r2SCAN+rVV10 predicts that a top Zr atom (originally bonded to 6 F) carrying 2 CO on amorphous ZrF$_{4}$ (lateral cell area of 1.39 nm²) (remark: one site of one small amorphous model) has a QTAIM charge of the Zr atom of 2.86 e, a Q$_{Bader}$(ligands, total) of 0.12 e, a distance the Zr atom is displaced outwards of 0.06 Å, a bond length from the Zr atom to its nearest bonded surface atom of 2.04 Å and a number of unbroken bonds between the Zr atom and the surface of 5.
r2SCAN+rVV10 predicts that the added Zr atom (originally bonded to 6 F) carrying 1 HCOO (the surface has 1 F fewer) on (100) surface of β-ZrF$_{4}$ with one ZrF$_{4}$ unit added (lateral cell area of 1.54 nm²) has a QTAIM charge of the Zr atom of 2.86 e, a Q$_{Bader}$(ligands, total) of -0.64 e, a distance the Zr atom is displaced outwards of -0.06 Å, a bond length from the Zr atom to its nearest bonded surface atom of 2.00 Å and a number of unbroken bonds between the Zr atom and the surface of 4.